DFT results

According to rev-vdW-DF2, V substituting for Zr in Sr2ZrAlO6 (space group Fm-3m) (1 in 4) has a density of states within about 0.4 eV of the Fermi level of 0.396 states/eV per atom.

At the r2SCAN level, ordered Ga0.75Al0.25P0.75As0.25 (space group Pmm2) shows a lattice constant a of 3.897 Å, a lattice constant b of 3.898 Å and a lattice constant c of 11.01 Å.

At the r2SCAN+SOC level, a Ga substitutional on Sb in Ge1 Hf2 Sb1 (space group R3m) (1 in every 13 substituted) shows a density of states within about 0.4 eV of the Fermi level of 0.507 states/eV per atom.

According to HSE06, Al1 Ce1 Ni1 Si3 (space group Cmcm) has an energy of mixing from CeNiAl4 and CeNiSi4 in the Cmcm structure of -11.57 meV/atom.